Computed values

1. HfCrAlC (space group P6̄m2, #187): DFT-HSE06 D(E) averaged from about 0.4 eV below to about 0.4 eV above E_F 0.261 states/eV per atom, DOS spin polarization near E_F 1.41 %, largest atomic spin magnetic moment 2.321 μ_B
2. ordered Sn₀.₅Ge₀.₅ (space group P4̄m2, #115), point defect Si(Sn) (site 1 of 2), sublattice concentration 1/16: DFT-PBEsol D(E) averaged from about 0.4 eV below to about 0.4 eV above E_F 0.132 states/eV per atom
3. ordered InTe₀.₄Se₀.₂S₀.₄ (space group C2/m, #12): optB88-vdW D(E) averaged from about 0.4 eV below to about 0.4 eV above E_F 0.412 states/eV per atom
4. LaIrZn₁₁ (space group P1̄, #2), neutral point defect Ir(Zn) (next to 10 Zn), 26-atom supercell: DFT-r2SCAN D(E) averaged from about 0.4 eV below to about 0.4 eV above E_F 0.382 states/eV per atom